When the carbon-depositing step CH2C* → CH2* + C* on the (111) face of nickel is calculated with harmonic transition-state theory on optB88-vdW//rev-vdW-DF2 (remark: the same calculation in rev-vdW-DF2 missed its lab check on barriers), the log10(kf/s⁻¹) at 200 °C is -4.2, the log10(kf/s⁻¹) at 300 °C is -1.2, the log10(kf/s⁻¹) at 400 °C is 0.9 and the lg(k_rev/s⁻¹) at 300 °C, site-normalised, unit coverages is 5.7.